Simulation summary

## an interstitial O2 molecule in amorphous Ga-Zn oxide (Ga:Zn = 1:5), at a site beside a void where it rests at charge 0 as a triplet O2 molecule, with O bonded to no metal, and O bonded to Zn at 2.38 Å
HISS results
remark: a learned potential made the glass; not checked against measurements, and a related check on crystals missed; one site in one model; includes a lasting rearrangement of the glass
correlation energy U: 0.57 eV

## amorphous oxide with a metal composition of In:Ga:Zn = 4:1:1, O atom (bonded to 2 In and 1 Ga; 2.97 Å from the defect) at interstitial H (charge -1; as H on metal; nearest metals In at 1.9 Å, Zn at 2.0 Å, In at 2.0 Å, Ga at 3.2 Å and In at 3.5 Å)
HSE06 on r2SCAN geometries results
remark: such values missed their lab check; a learned potential made the glass; usually not the lowest form at this charge
C_Q(¹⁷O): 6.01 MHz

## fluorinated monoclinic HfO2(-111), with 18.3 F per nm², N atom (bonded to 2 C and Hf, and to Hf of the surface; N-C 1.47 to 1.48 Å, N-Hf 2.30 Å, N-surface Hf 2.45 Å) of intact adsorbed Hf(NMe2)4, coverage 0.76 per nm²
HSE06 ΔSCF on r2SCAN+rVV10 geometries results
remark: its lab check passed, but had no case like this; the surface is metastable, as it has a lower form; a bond of the surface opens
N 1s binding energy (referenced to the vacuum level of the adsorbate-free surface, calibrated to one measured line): 405.03 eV

## the third transition state in the aqueous cleavage of the Si-O bond of Si-OH at a corner of the cage Si4O6, whose other corners bear H (a cluster model of SiO2) by F⁻, 3 further explicit waters, etchant at 1 mol/L, associative path; at this point: 3 H transfers
ωB97M-V/SMD//B3LYP-D4 results
bond order (Wiberg) of the Si–O linkage to the departing fragment: 0.51
IAO partial charge of the central Si: 1.83 e
charge of the departing O atom in the intrinsic atomic orbital basis: -0.85 e